Simulation summary

r2SCAN on HSE06 geometries gives S on O's site next to W on Hf's site in monoclinic HfO2 (P21/c) (charge 0, spin 1, on the O site with 3 Hf at a mean 2.08 Å, about C1 symmetry) a net unpaired spin on all hafnium atoms combined of 0.10 electrons, a net unpaired spin on all oxygen atoms combined of 0.41 electrons, a net unpaired spin on all sulfur atoms combined of 0.06 electrons and a net unpaired spin on all tungsten atoms combined of 1.43 electrons.